Crystal & System & Functional & r_H–Br (bond formed during the reaction) [Å] & Hydrogen-bromine bond order from Mayer analysis for the bond that the reaction forms \\
\hline
the reactant complex of the gas-phase protolysis BBr3 + CH3C(O)OH → BBr2OC(CH3)(O) + HBr & singlet & ωB97X-D3(BJ) & 2.19 & 0.16 \\